trigonal SrGeV2O8 in #147, neutral Ge on the vanadium site (Ge_V), 36-site supercell, all Δμ = 0 relative to the elemental phases by MS1 (remark: doubtful: it includes the strain energy of another functional's geometry) -> E_f 5.00 eV
rhombohedral FeCo2 in #160, neutral vacancy on the Co sublattice (V_Co) (6-fold site), supercell of 24 atoms by DFT-LDA -> mean density of states in a window of roughly ±0.4 eV centred on EF 1.230 states/eV per atom, spin polarization near the Fermi level -38.63 %, net spin magnetization integrated over the cell 42.38 μ_B, maximum spin magnetic moment on a single atom 2.701 μ_B
tetragonal La5P4S(100) in #139, 8.4 Å thick by r2SCAN+SOC -> workfunction 2.59 eV
rhombohedral BaCu3S3 in #148 by HSE12 -> mean density of states in a window of roughly ±0.4 eV centred on EF 0.409 states/eV per atom
tetragonal Ca2Ag5Zn2 in #123, substitutional Au impurity at the Zn site (Au_Zn), 1 out of 8 by HSE12s -> mean density of states in a window of roughly ±0.4 eV centred on EF 0.344 states/eV per atom
trigonal CV2 in #164, substitutional Bi impurity at the vanadium site (Bi_V), 1 out of 18 by HSE06 hybrid DFT (remark: doubtful: it includes the strain energy of another functional's geometry) -> energy of substitution 5.79 eV
orthorhombic CoNi2B in #63 by r2SCAN+SOC -> mean density of states in a window of roughly ±0.2 eV centred on EF 0.711 states/eV per atom, maximum spin magnetic moment on a single atom 1.605 μ_B, maximum on-site orbital magnetic moment (absolute value) 0.069 μ_B
tetragonal SrAuAl6 in #123 by PET-MAD-S 1.6 (machine-learned potential) -> V/N 20.5 Å3/atom
AgCu7, (100) film, about 7 Å thick by r2SCAN meta-GGA -> mean density of states in a window of roughly ±0.2 eV centred on EF 0.315 states/eV per atom
1T-PtS2 in #164, substitutional Hf impurity at the Pt site (Hf_Pt), 1 out of 9 by evGW0@PBEsol -> calculated largest energy gap near the Fermi level 1.527 eV, calculated ε(lowest unoccupied) − ε(highest occupied) 1.527 eV [measured: undoped PtS2 (P-3m1): band gap 0.95 eV (layer-type structure)]
monoclinic Pb4SnS5(110) in #12, 7.8 Å thick by r2SCAN meta-GGA -> specific surface energy 0.35 J/m^2
tetragonal Co3CuAl4 in #123, substitutional Ga impurity at the Al site (Ga_Al) (13-fold site), 1 out of 16 by HSE06 hybrid DFT -> mean density of states in a window of roughly ±0.4 eV centred on EF 0.233 states/eV per atom